amorphous In-Ga-O with In:Ga = 1:2, In atom (bonded to 5 O; 3.81 Å from the defect) at an O vacancy (charge +2; the missing O was bonded to 1 In and 2 Ga; nearest metals Ga at 2.0 Å, Ga at 2.1 Å, In at 2.2 Å, Ga at 3.3 Å and Ga at 3.5 Å) / r2SCAN (remark: such values missed their lab check, which had only other elements; a learned potential made the glass) / nuclear quadrupole interaction constant C_Q(¹¹⁵In): -188 MHz / asymmetry parameter of the nuclear quadrupole interaction: 0.89